Simulation summary

Compound, Space group, Case, Functional, Remark, Result
delafossite LuAgO₂, -, -, HSE06 hybrid DFT, -, magnetic moment 0.00 μB/atom
YZr₃N₄, "Cmmm, orthorhombic", -, r2SCAN meta-GGA, -, bulk modulus 239 GPa
pyrochlore Y₂Ti₂O₇(111) surface, -, -, r2SCAN+U, -, surface energy 1.28 J/m2
Hf₂TcGa₂(100) surface, "P4/mbm, tetragonal", -, r2SCAN meta-GGA, -, work function 3.74 eV
Mg₂PtGe, "P6₃/mmc, hexagonal", -, r2SCAN meta-GGA, -, formation energy -0.61 eV/atom
ScZr₂Bi(010) surface, "Cmcm, orthorhombic", -, r2SCAN meta-GGA, -, surface energy 0.74 J/m2
AgCr(SO₄)₂, "C2/m, monoclinic", -, r2SCAN meta-GGA, -, calculated band gap 2.68 eV
Cs₁₂MnIr₃F₂₈, "Immm, orthorhombic", -, r2SCAN meta-GGA, the magnetic order is undecided, largest atomic moment 2.44 μB
U₂O₂Te, "I4/mmm, tetragonal", -, r2SCAN meta-GGA, -, elongation of the equilibrium shape 1; flatness of the equilibrium shape 1.28; mean surface energy of the equilibrium shape 0.729 J/m²; formation energy of a 5 nm particle -2.570 eV per atom; sphericity of the equilibrium shape 0.93
Co₂Al₉(011) surface, "P2₁/c, monoclinic", NM calculation, r2SCAN meta-GGA, -, surface energy 1.52 J/m2
Hg₂SeS, "P4̄m2, tetragonal", -, r2SCAN+rVV10, -, elongation of the equilibrium shape 1; flatness of the equilibrium shape 1.022; share of the equilibrium shape on its main form of face 43 %; mean surface energy of the equilibrium shape 0.29 J/m²; formation energy of a 5 nm particle -0.145 eV per atom; sphericity of the equilibrium shape 0.92
InAlSb₂, "P4̄m2, tetragonal", -, an optimally tuned hybrid with spin-orbit coupling, -, calculated band gap 1.08 eV
FeIr₃, "Pm3̄m, cubic", pair: Fe Ir, "PET-OMATPES, in a cluster expansion on structures that the potential relaxed and DFT didn't", not scaled to DFT, "share of antisites at 1000 K by a learned potential's cluster expansion, scaled to DFT 75 %; ordering energy by a learned potential's cluster expansion, scaled to DFT 22 meV per atom"
Sr₂SnO₄(001) surface, "P4₂/ncm, tetragonal", -, the study of adsorption in HSE06+D4 (starting from r2SCAN+rVV10's structures), -, adsorption energy of CO by HSE06+D4 -1.01 eV
Hf₅C₄O, "I4/m, tetragonal", -, r2SCAN meta-GGA, -, volume 12.3 Å³/atom
MgInGaTe₄, "I4̄, tetragonal", -, QSGW with the vertex, -, band gap by QSGW with the vertex 2.53 eV; least direct gap by QSGW with the vertex 2.53 eV
TmTaC₂, "R3̄m, rhombohedral", -, r2SCAN meta-GGA, -, shear modulus 177 GPa; Young's modulus 424 GPa
CsAu₂Bi₂(102) surface, "P2₁/m, monoclinic", -, r2SCAN+rVV10, perhaps lowered by a distortion, surface energy 0.49 J/m2
AlAs₃O₆, "Cc, monoclinic", -, r2SCAN+rVV10, -, bulk modulus 26 GPa
beta-GeSe₂, -, -, DD-r2SCANH with spin-orbit coupling, -, excess of the least direct gap over the band gap by DD-r2SCANH 0.00 eV
Sr2Ir3O8, R-3m, -, r2SCAN meta-GGA, the magnetic order is undecided, largest atomic moment 0.12 μB; magnetisation 0.06 T; size of the spin polarisation at Fermi level 67 %
Y₂Ni₁₅Cu₂(011̄2) surface, "R3̄m, rhombohedral", -, r2SCAN meta-GGA, -, work function 4.08 eV
Ag₃₂Zr₇SiSe₃₂, "I4̄2m, tetragonal", -, HSEsol, -, magnetic moment 0.00 μB/atom
Pt₆Si₅(102) surface, "P2₁/m, monoclinic", -, r2SCAN meta-GGA, -, work function 4.95 eV